When a recoiling W atom in WSe2 (2H polytype, bonded to 6 Se, 150-atom cell at 0 K, at r2SCAN+rVV10's lattice, kicked about 3° off [-1010], 38° from pointing at a bonded neighbour, on a line that passes 1.6 Å from the W atom 2.9 Å ahead, one trajectory after a recoil of 42.8 eV) is calculated with r²SCAN molecular dynamics, the displacement of the primary knock-on atom from its lattice site at 98.83 fs is 2.92 Å, the displacement of the primary knock-on atom from its lattice site at 140.91 fs is 3.59 Å, the displacement of the primary knock-on atom from its lattice site at 210.98 fs is 4.00 Å, the displacement of the primary knock-on atom from its lattice site at 316.95 fs is 4.04 Å, the displacement of the primary knock-on atom from its lattice site at 474.49 fs is 3.38 Å and the displacement of the primary knock-on atom from its lattice site at 705.81 fs is 3.26 Å.